Simulation summary

Task: estimate the r2SCAN+rVV10 result for one N2 molecule on free-standing graphene with a V2 defect whose 4 edge carbons are exchanged for N (dissociatively chemisorbed) (remark: one such state, which may not be the lowest).
Answer: center-of-mass distance from the midplane of the sheet 0.49 Å, in-plane radial distance r of the center of mass from the defect center 0.23 Å, Bader charge of the molecule's atoms together -0.14 e, minimum distance between any N atom of the molecule and any N atom of the sheet 1.24 Å, N-N distance between the molecule's formerly bonded atoms 2.299 Å and maximum displacement magnitude u_max among sheet atoms 0.44 Å